Computed values

crystal; space group; functional; remark; oxidation potential vs. Li metal [V]
LiF (lithium fluoride); P6_3/mmc; r2SCAN; the crystal is unstable; 6.30